Simulation summary

Q: What does r2SCAN meta-GGA give for Ni2Si3 [P6_3/mmc, No. 194]?
A: The density is 5.22 g/cm^3, the ΔE vs. competing phases is 14 meV per atom, the atomization energy per atom is 5.04 eV/atom and the electronic DOS g(E_F) is 0.27 per eV per atom.

Q: What does r2SCAN+rVV10 give for the (010) surface of Cs2NaInBi2 [Ibam]?
A: The ionisation energy is 2.08 eV.

Task: estimate the HSE06+D3 result for Ti13P2S27 [P3, No. 143] (spin polarization neglected).
Answer: heat of formation -1.32 eV/atom

Q: What does r2SCAN meta-GGA give for Mg2S2Cl3 [P-1, No. 2]?
A: The density is 1.95 g/cm^3, the ΔE vs. competing phases is 77 meV per atom and the atomization energy per atom is 3.44 eV/atom.

Q: What does r2SCAN meta-GGA give for KLi2Al3Si2O10 [C2, No. 5]?
A: The volume is 13.4 Å^3/atom.

Task: estimate the r2SCAN+rVV10, against HSE06's band edges result for the H interstitial in ZnAl2SnSb4 [I-4, No. 82].
Answer: defect donor level below the conduction band edge 0.36 eV, acceptor level above the VBM 0.48 eV, deepest defect level measured from the nearest band edge 0.36 eV and formation energy of interstitial H⁺ with the Fermi level at the valence band maximum 1.32 eV

Q: What does r2SCAN+rVV10 give for the (10-1) RbGaSe2 surface [C2/c, No. 15]?
A: The surface energy γ is 0.44 J/m^2.

Task: estimate the r2SCAN+rVV10 result for GaSiTe [R-3m, No. 166].
Answer: B_0 35 GPa

Task: estimate the r2SCAN+rVV10 result for the (001) surface of Cs2AgCrTe4 [Fddd].
Answer: surface energy γ 0.17 J/m^2

Q: What does HSE06 hybrid DFT give for Cu4BeSi2S7 [Cc, No. 9]?
A: The volume is 17.3 Å^3/atom.

Q: What does r2SCAN meta-GGA give for Zr2FeCo5B2 [P4/mbm, No. 127]?
A: The maximum local magnetic moment is 3.14 μB, the magnetisation μ_0M is 0.72 T, the spin polarization ratio at the Fermi energy (absolute value) is 71 % and the lowest energy among non-FM spin configurations, referenced to FM is 26 meV per magnetic atom.

Q: What does r2SCAN+rVV10 give for ordered In0.5GaAl0.5O3 [Pna2_1, No. 33]?
A: The heat of formation is -2.33 eV/atom.

Q: What does r2SCAN meta-GGA give for Li2U3V2O15 [I41/amd]?
A: The net magnetization is 0.00 μB/atom.

Q: What does derived from a search for surface states (r2SCAN) give for LuAuO2 [R-3m, No. 166]?
A: The semi-local surface gap normalised to the bulk value, E_g,surf/E_g,bulk is 99 %.

Task: estimate the RPBE result for the (110) Ba3InO surface [Pm-3m, No. 221] (remark: on (110), next to Ba and In).
Answer: dissociation barrier of adsorbed N2 (RPBE) 2.19 eV, activation barrier E_a for dissociating gaseous N2 on the surface, calculated with the RPBE functional 1.90 eV and DFT-RPBE transition state energy for dissociative chemisorption of N2 1.9 eV

Task: estimate the r2SCAN meta-GGA result for ScHfSn [P4/nmm, No. 129].
Answer: average vacancy-set energy 2.42 eV

Q: What does r2SCAN+rVV10 give for Hg3Sc2S6 [R-3]?
A: The heat of formation is -0.96 eV/atom.

Q: What does r2SCAN meta-GGA give for the (141) surface of Ba4ZnO5 [Imm2] (remark: perhaps lowered by a distortion)?
A: The surface energy γ is 0.67 J/m^2.

Q: What does r2SCAN meta-GGA give for the (310) Mo3Ru surface [Pm-3n, No. 223]?
A: The surface energy γ is 3.05 J/m^2.

Task: estimate the r2SCAN meta-GGA result for Mn23B2C4 [Imm2].
Answer: density 7.09 g/cm^3, ΔE vs. competing phases 78 meV per atom, atomization energy per atom 4.08 eV/atom and electronic DOS g(E_F) 0.60 per eV per atom

Q: What does r2SCAN meta-GGA give for Y3Pt2Ga9 [Immm, No. 71]?
A: The heat of formation is -0.76 eV/atom.

Q: What does HSE06 hybrid DFT give for Tl2CuAsO4 [P2_1, No. 4]?
A: The computed VBM–CBM gap is 2.88 eV.

Task: estimate the DFT (PBEsol) result for Ba5Sc2Nb3Te5 [I4/mmm].
Answer: net magnetization 0.00 μB/atom

Task: estimate the r2SCAN+rVV10 result for the (001) Mg2HfSn2Se8 surface [P2_1, No. 4].
Answer: surface energy γ 0.30 J/m^2